HSE06 on r²SCAN geometries gives an O atom (bonded to 2 In and 2 Ga; 3.71 Å from the defect) at interstitial H (charge -1; as H on metal; nearest metals Ga at 1.5 Å, In at 2.2 Å, Ga at 2.7 Å, Ga at 3.1 Å and Ga at 3.2 Å) in a-InGaO (In:Ga = 1:5) (remark: such values missed their lab check; a learned potential made the glass; usually not the lowest form at this charge) an oxygen-17 quadrupolar coupling C_Q of -1.73 MHz.
HSE06 on r²SCAN geometries predicts that an O atom (bonded to 2 In, 1 Ga and 1 Zn; 2.71 Å from the defect) at an O vacancy holding one H (charge -1; as H on metal; the missing O was bonded to 2 In and 2 Zn; nearest metals Zn at 1.8 Å, Zn at 1.9 Å, In at 2.4 Å, In at 3.1 Å and Zn at 3.5 Å) in amorphous In-Ga-Zn oxide (In:Ga:Zn = 2:1:3) (remark: such values missed their lab check; a learned potential made the glass; the structure isn't a minimum in HSE06; it may ionize in a larger cell; metals trap two of the electrons, and in HSE06 such forms are almost never as stable as charge +1) has an oxygen-17 quadrupolar coupling C_Q of -2.63 MHz.
HSE06 on r²SCAN geometries predicts that an O atom (bonded to 3 Ga; 2.87 Å from the defect) (the higher in coupling of 2 such) at an O vacancy holding one H (charge +1; as H on metal; the missing O was bonded to 3 Ga and 1 Zn; nearest metals Ga at 1.7 Å, Ga at 2.1 Å, Ga at 2.3 Å, Zn at 2.8 Å and Ga at 3.5 Å) in amorphous Ga-Zn oxide (Ga:Zn = 5:1) (remark: such values missed their lab check; a learned potential made the glass) has an oxygen-17 quadrupolar coupling C_Q of 6.28 MHz.
HSE06 on r²SCAN geometries predicts that an O atom (bonded to 1 Ga and 2 Zn; 2.61 Å from the defect) at an O vacancy with one H 2.8 Å away (charge -1; as H on metal; the missing O was bonded to 2 Ga and 1 Zn; the metals nearest to the vacant site are Ga at 1.5 Å, Zn at 1.9 Å, Ga at 2.1 Å, Zn at 3.3 Å and Ga at 3.4 Å) in a-GaZnO (Ga:Zn = 1:1) (remark: such values missed their lab check; a learned potential made the glass; metals trap two of the electrons) has an oxygen-17 quadrupolar coupling C_Q of 4.82 MHz.
HSE06 on r²SCAN geometries gives an O atom (bonded to 1 In and 2 Ga; 2.99 Å from the defect) at interstitial H (charge -1; as a hydroxyl; nearest metals Ga at 2.3 Å, Ga at 2.5 Å, In at 2.5 Å, Ga at 2.9 Å and In at 3.0 Å) in amorphous In-Ga oxide (In:Ga = 1:2) (remark: such values missed their lab check; a learned potential made the glass; metals trap two of the electrons, and in HSE06 such forms are almost never as stable as charge +1; includes a lasting rearrangement of the glass) an oxygen-17 quadrupolar coupling C_Q of 5.23 MHz.
HSE06 on r²SCAN geometries gives an O atom (bonded to 2 In and 2 Zn; 3.29 Å from the defect) at interstitial H (charge -1; as H on metal; nearest metals Zn at 1.6 Å, In at 1.8 Å, Zn at 2.3 Å, Zn at 3.3 Å and In at 3.4 Å) in a-InZnO (In:Zn = 1:2) (remark: such values missed their lab check; a learned potential made the glass; usually not the lowest form at this charge) an oxygen-17 quadrupolar coupling C_Q of -1.21 MHz.
HSE06 on r²SCAN geometries gives an O atom (bonded to 2 Ga and 2 Zn; 2.49 Å from the defect) at an O vacancy (charge 0; the missing O was bonded to 2 Ga and 1 Zn; nearest metals Ga at 1.3 Å, Ga at 1.5 Å, Zn at 3.1 Å, Ga at 3.9 Å and In at 3.9 Å) in amorphous InGaZnO4 of low density (5.24 g/cm³) (remark: such values missed their lab check; a learned potential made the glass) an oxygen-17 quadrupolar coupling C_Q of -3.10 MHz.
r²SCAN predicts that an O atom (bonded to 3 In at 2.06 to 2.12 Å) in amorphous In-Ga oxide (In:Ga = 1:1) (defect-free, quenched sample 5) (remark: such values missed their lab check; a learned potential made the glass) has an oxygen-17 quadrupolar coupling C_Q of 5.51 MHz and a η (EFG) of 0.29.
LAK on r²SCAN geometries predicts that an O atom (of a hydroxyl; neighbours Ga at 1.89 Å (which has 4 O), In at 2.35 Å (6 O), Zn at 2.38 Å (5 O); H at 0.970 Å; 0.97 Å from the defect) at interstitial H (charge +1; as a hydroxyl; nearest metals Ga at 2.4 Å, In at 2.7 Å, Ga at 3.0 Å, Zn at 3.1 Å and Ga at 3.4 Å) in amorphous 1:4:1 indium-gallium-zinc oxide (remark: such values missed their lab check; a learned potential made the glass; the sign means little, as η is near 1) has an oxygen-17 quadrupolar coupling C_Q of -6.54 MHz and a η (EFG) of 0.87.
HSE06 on r²SCAN geometries predicts that an O atom (bonded to 2 In and 1 Ga; 3.78 Å from the defect) at interstitial H (charge -1; as a hydroxyl; nearest metals Ga at 2.4 Å, Ga at 2.5 Å, In at 2.6 Å, Ga at 2.7 Å and In at 2.9 Å) in amorphous 2:3:1 indium-gallium-zinc oxide (remark: such values missed their lab check; a learned potential made the glass; it may ionize in a larger cell; metals trap two of the electrons, and in HSE06 such forms are almost never as stable as charge +1) has an oxygen-17 quadrupolar coupling C_Q of 5.87 MHz.
HSE06 on r²SCAN geometries gives an O atom (bonded to 3 In and 1 Ga at 1.91 to 2.20 Å) in amorphous 3:2:1 indium-gallium-zinc oxide (defect-free, quenched sample 5) (remark: such values missed their lab check; a learned potential made the glass) an oxygen-17 quadrupolar coupling C_Q of -2.53 MHz.
HSE06 on r²SCAN geometries predicts that an O atom (bonded to 2 In and 1 Ga; 3.37 Å from the defect) at interstitial H (charge -1; as H on metal; nearest metals In at 1.8 Å, In at 2.0 Å, Ga at 2.9 Å, In at 3.1 Å and In at 3.3 Å) in a-InGaO (In:Ga = 3:1) (remark: such values missed their lab check; a learned potential made the glass; usually not the lowest form at this charge) has an oxygen-17 quadrupolar coupling C_Q of 6.02 MHz.
LAK on r²SCAN geometries gives an O atom (neighbours Zn at 1.97 Å (which has 4 O), Zn at 1.97 Å (5 O), Zn at 1.98 Å (4 O), Zn at 2.05 Å (5 O); 2.53 Å from the defect) at interstitial H (charge -1; as H on metal; nearest metals Zn at 1.6 Å, Zn at 1.7 Å, Zn at 2.7 Å, Zn at 2.9 Å and Zn at 3.0 Å) in a-GaZnO (Ga:Zn = 1:5) (remark: such values missed their lab check; a learned potential made the glass; usually not the lowest form at this charge; includes a lasting rearrangement of the glass) an oxygen-17 quadrupolar coupling C_Q of 2.85 MHz and a η (EFG) of 0.57.
r²SCAN predicts that an O atom (bonded to 3 Ga; 3.99 Å from the defect) at interstitial H (charge -1; as a hydroxyl; nearest metals Ga at 2.2 Å, Ga at 2.2 Å, Zn at 2.4 Å, Ga at 2.9 Å and Ga at 3.1 Å) in a-GaZnO (Ga:Zn = 2:1) (remark: such values missed their lab check; a learned potential made the glass; metals trap two of the electrons) has an oxygen-17 quadrupolar coupling C_Q of 6.12 MHz and a η (EFG) of 0.45.
r²SCAN predicts that an O atom (bonded to 2 In and 1 Ga; 3.46 Å from the defect) at interstitial H (charge -1; as a hydroxyl; nearest metals Ga at 2.4 Å, Ga at 2.4 Å, In at 3.0 Å, In at 3.0 Å and Zn at 3.3 Å) in amorphous 3:1:1 indium-gallium-zinc oxide (remark: such values missed their lab check; a learned potential made the glass; metals trap two of the electrons, and in HSE06 such forms are almost never as stable as charge +1; includes a lasting rearrangement of the glass) has an oxygen-17 quadrupolar coupling C_Q of 2.62 MHz and a η (EFG) of 0.42.
LAK on r²SCAN geometries predicts that an O atom (of a hydroxyl; neighbours Zn at 1.94 Å (which has 4 O), Zn at 1.97 Å (4 O), Zn at 2.40 Å (4 O); H at 1.014 Å; 1.01 Å from the defect) at interstitial H (charge +1; as a hydroxyl; nearest metals Zn at 2.3 Å, Zn at 2.4 Å, Zn at 2.5 Å, Zn at 2.6 Å and Zn at 3.1 Å) in a-InZnO (In:Zn = 1:5) (remark: such values missed their lab check; a learned potential made the glass; the sign means little, as η is near 1) has an oxygen-17 quadrupolar coupling C_Q of 3.71 MHz and a η (EFG) of 0.97.
r²SCAN gives an O atom (bonded to 3 In and 1 Zn at 2.10 to 2.20 Å) in a-InZnO (In:Zn = 2:1) (defect-free, quenched sample 3) (remark: such values missed their lab check; a learned potential made the glass) an oxygen-17 quadrupolar coupling C_Q of -2.63 MHz and a η (EFG) of 0.56.
HSE06 on r²SCAN geometries predicts that an O atom (bonded to 4 Zn; 3.09 Å from the defect) at interstitial H (charge +1; as a hydroxyl; nearest metals Zn at 2.4 Å, Zn at 2.4 Å, Zn at 2.5 Å, Ga at 2.6 Å and Zn at 2.6 Å) in amorphous 1:3:6 indium-gallium-zinc oxide (remark: such values missed their lab check; a learned potential made the glass) has an oxygen-17 quadrupolar coupling C_Q of 2.16 MHz.
HSE06 on r²SCAN geometries predicts that an O atom (bonded to 3 In and 1 Zn; 2.00 Å from the defect) at an O vacancy (charge +2; the missing O was bonded to 3 In and 1 Zn; nearest metals Zn at 1.8 Å, In at 2.5 Å, In at 2.7 Å, In at 2.7 Å and Zn at 3.0 Å) in a-InZnO (In:Zn = 1:1) (remark: such values missed their lab check; a learned potential made the glass; includes a lasting rearrangement of the glass) has an oxygen-17 quadrupolar coupling C_Q of -3.06 MHz.
r²SCAN predicts that an O atom (bonded to 3 In and 1 Zn; 4.00 Å from the defect) at an O vacancy (charge 0; the missing O was bonded to 1 In and 2 Ga; nearest metals In at 1.6 Å, Ga at 1.7 Å, Ga at 2.2 Å, Zn at 3.4 Å and Zn at 3.5 Å) in amorphous 2:1:1 indium-gallium-zinc oxide (remark: such values missed their lab check; a learned potential made the glass) has an oxygen-17 quadrupolar coupling C_Q of -2.61 MHz and a η (EFG) of 0.72.
HSE06 on r²SCAN geometries gives an O atom (bonded to 1 In and 2 Ga; 3.23 Å from the defect) at an O vacancy (charge 0; the missing O was bonded to 1 In and 2 Zn; nearest metals Zn at 1.6 Å, Zn at 1.6 Å, In at 2.1 Å, Zn at 2.8 Å and In at 3.0 Å) in amorphous 1:1:2 indium-gallium-zinc oxide (remark: such values missed their lab check; a learned potential made the glass) an oxygen-17 quadrupolar coupling C_Q of 5.92 MHz.
r²SCAN gives an O atom (bonded to 3 In and 1 Ga; 3.29 Å from the defect) at an O vacancy holding one H (charge +1; as H on metal; the missing O was bonded to 3 In and 1 Zn; nearest metals In at 2.2 Å, In at 2.3 Å, Zn at 2.5 Å, In at 2.6 Å and Ga at 3.3 Å) in amorphous 4:1:1 indium-gallium-zinc oxide (remark: such values missed their lab check; a learned potential made the glass; the sign means little, as η is near 1) an oxygen-17 quadrupolar coupling C_Q of -2.03 MHz and a η (EFG) of 0.96.
LAK on r²SCAN geometries predicts that an O atom (bonded to 1 In and 2 Zn; 3.92 Å from the defect) at interstitial H (charge +1; as a hydroxyl; nearest metals Zn at 2.5 Å, In at 2.5 Å, In at 2.8 Å, In at 2.9 Å and Ga at 2.9 Å) in amorphous 3:1:2 indium-gallium-zinc oxide (remark: such values missed their lab check; a learned potential made the glass) has an oxygen-17 quadrupolar coupling C_Q of 4.30 MHz.
r²SCAN predicts that an O atom (bonded to 3 Ga at 1.85 to 1.89 Å) in a-Ga2O3 (defect-free, quenched sample 6) (remark: such values missed their lab check; a learned potential made the glass) has an oxygen-17 quadrupolar coupling C_Q of 5.39 MHz and a η (EFG) of 0.19.